Compound & Case & Functional & Remark & Result \\
\hline
clean Si(001)-(2×1) surface with one Ga substituted just below the reaction site & reaction SiH3CH3(g) → SiH2CH3* + H* (dissociative adsorption) at the two atoms of one dimer (bare Si and bare Si), cell cross-section 2.36 nm² parallel to the surface & HSE06-D3(BJ)//r²SCAN+rVV10 & not checked against measurements & pre-reaction adsorption energy, negative when bound -0.73 eV; energy of reaction, from isolated reactants to product -2.40 eV \\
In-Ga-O in the amorphous phase (In:Ga at. ratio 3:1) & O atom (bonded to 3 In and 1 Ga; 2.78 Å from the defect) at an O vacancy holding one H (charge +1; as H on metal; the missing O was bonded to 3 In and 1 Ga; nearest metals Ga at 1.7 Å, In at 2.2 Å, In at 2.5 Å, Ga at 3.3 Å and In at 3.4 Å) & HSE06 on r²SCAN geometries & such values missed their lab check; a learned potential made the glass & oxygen-17 quadrupolar coupling C_Q 3.78 MHz \\
amorphous InGaZnO4 of low density (5.24 g/cm³) & O atom (bonded to 3 In and 1 Ga; 2.72 Å from the defect) at an O vacancy holding one H (charge -1; as H on metal; the missing O was bonded to 1 In, 1 Ga and 1 Zn; nearest metals Ga at 1.8 Å, Zn at 2.1 Å, In at 2.3 Å, Zn at 2.9 Å and Zn at 3.2 Å) & r²SCAN & not checked against measurements; a learned potential made the glass; it may ionize in a larger cell; metals trap two of the electrons, and in HSE06 such forms are almost never as stable as charge +1; without the cell's charged background, about 0.2 eV higher per unit of positive charge; with the core hole its sign may differ & initial-state ΔBE(O 1s) vs. the O mean in the defect-free film -0.09 eV; initial-state contribution to the O 1s binding energy shift, referenced to the same atom with no defect present -0.10 eV \\
CH2CHC adsorbed on Si-terminated NiSi2(111) & - & rev-vdW-DF2 & - & shortest adsorbate-to-substrate C–Si bond distance 1.80 Å; shortest adsorbate-to-substrate C–Ni bond distance 2.02 Å; maximum C–C bond distance in the adsorbate 1.50 Å; maximum C-H bond length within the adsorbate 1.11 Å \\
paired Sr_Hf and V_O at the 180° DW on (100) in o-HfO2 (Pca2_1) & with the tetragonal pattern reversed and the polar layers in register, charge 0, defect at (0, 0, 0) and (0.25, -0.25, 0.25) of the non-polar parent's cell, 3-fold O site, one defect per 51 Å² of wall & HSE06 on r²SCAN+rVV10 geometries & not checked against measurements & defect energy offset between the two domains, magnitude 0.013 eV \\
gaseous SiCl2 & name: silicon dichloride & ωB97X-D3(BJ) & - & harmonic normal-mode frequency no. 1 of 3 counted from the lowest 206 1/cm; harmonic normal-mode frequency no. 2 of 3 counted from the lowest 527 1/cm; harmonic normal-mode frequency no. 3 of 3 counted from the lowest 535 1/cm \\
amorphous Al2O3 surface bearing 7.2 OH groups per nm² & full inhibitor layer of butylamine (bound by BuNH2 + OH* → C4H10N* + H2O), supercell area 1.11 nm², surface density 3.6 molecules per nm² & rev-vdW-DF2//r²SCAN+rVV10 & r2SCAN+rVV10 missed its lab check on layers' densities and losses; one patch of a glass that a learned potential made; some protons have moved; the full layer is unfavourable at 200 °C and 100 Pa; the slab has a lower form & mean reaction energy, ΔE_rxn, per molecule 0.07 eV; reaction energy of putting back the most weakly held molecule 0.27 eV \\
amorphous HfO2 with 6.7 OH per nm² & reaction O-H* + Hf(NMe2)4 → O-Hf(NMe2)3* + HNMe2 (Hf(NMe2)4 = tetrakis(dimethylamido)hafnium) at a full inhibitor layer of trimethoxy(phenyl)silane (bound by SiPh(OMe)3 + H* → SiC8H11O2* + CH4O; 2.5 per nm²), less one molecule per cell,, 1.19 nm² cell & r²SCAN+rVV10 & not checked against measurements; a higher saddle may lie on the way; a surface atom is drawn up, over an unknown barrier; an unconfirmed saddle; one patch of a glass that a learned potential made; the reference layer relaxed to a lower form & ΔE‡ relative to the separated reactants -0.01 eV; energy barrier with respect to the adsorbed state 0.96 eV; transition-state destabilization by the inhibitor (positive if raised), inhibited minus uninhibited surface at their respective best sites 2.05 eV \\
K–Sc pair (neutral atoms, isolated) & lowest-energy state found, classical scattering from the repulsive branch, Sc incident on K at rest, as a function of laboratory energy & scalar-relativistic r²SCAN & not checked against measurements & nuclear stopping cross section per target atom at a projectile energy of 215 eV 384 eV Å²; nuclear stopping cross section per target atom at a projectile energy of 645 eV 641 eV Å²; nuclear stopping cross section per target atom at a projectile energy of 2150 eV 1020 eV Å²; nuclear stopping cross section per target atom at a projectile energy of 6449 eV 1370 eV Å² \\
Si(100)-(2×1), with one Br on each dimer atom & one impact of a neutral 25 eV H atom, incident along the normal, on a line that passes 0.93 Å from Br 2.1 Å above the top and 0.70 Å from Si at the top, slab at 0 K, at the moment of the greatest force on the projectile & r²SCAN+rVV10 on r²SCAN geometries & not checked against measurements; one trajectory, not a mean & P.E. w.r.t. the resting slab and a non-interacting projectile 4.34 eV \\
In-Zn-O in the amorphous phase (In:Zn at. ratio 5:1) & 102 O atoms, undefected host, quenched structure no. 2 & r²SCAN & not checked against measurements; a learned potential made the glass & atom-to-atom spread (1σ) of the initial-state O 1s shift 0.29 eV; minimum minus mean O 1s binding energy in the initial-state approximation -0.65 eV; maximum ΔEB(O 1s) (initial-state, relative to the atoms' mean) 0.62 eV \\
gas-phase reaction Cd(NEt2)2 → Cd(NHEt)(NEt2) + C2H4 & - & ωB97M-V//PBE0-D3(BJ) & not checked against measurements; a lower saddle may have been missed & single-step enthalpy barrier at 298 K 254.0 kJ/mol; Δ‡G (one step, 298 K, 1 bar) 254 kJ/mol; Δ‡G (one step, 500 K, 1 bar) 254 kJ/mol; Δ‡G (one step, 700 K, 1 bar) 254 kJ/mol \\